First-principles data

wurtzite magnesium oxide in P6<sub>3</sub>mc, no. 186
functional: rigid-ion Morse (force field)
C44: 40.74 GPa
Hill-averaged Poisson ratio: 0.388
speed of sound (longitudinal, polycrystalline): 7.415 km/s
transverse sound velocity v<sub>t</sub> of the polycrystalline aggregate: 3.179 km/s
Debye temperature from elastic constants: 466.3 K
measured: MgO (periclase, Fm-3m): longitudinal speed of sound = 9.7 km/s (298 K, isotropic aggregate (VRH)), transverse speed of sound = 6.041 km/s (single crystal, 298 K, isotropic average from single-crystal data), Debye temperature = 942 K; MgO (rock salt, Fm-3m): Poisson's ratio = 0.182 (298 K, Hill average of single-crystal elastic constants, ultrasonic pulse)

tantalum molybdenum ruthenium silicide TaMoRu2Si2 in Pmm2, (1,1) superlattice
functional: LDA
D(E) averaged from about 0.4 eV below to about 0.4 eV above E<sub>F</sub>: 0.513 states/eV per atom

Pd4Al3Ga3 in P2/c, 2 + 2 superlattice
functional: r2SCAN
density ρ: 7.423 g/cm^3
average nearest-neighbor distance: 2.529 Å
lattice constant a: 5.187 Å
b lattice parameter: 8.450 Å
lattice constant c: 7.306 Å
cell angle beta (conventional cell): 90.02 degrees

delafossite cuprous aluminate in R-3m, no. 166
functional: r2SCAN
formation energy from the elements: -2.34 eV per atom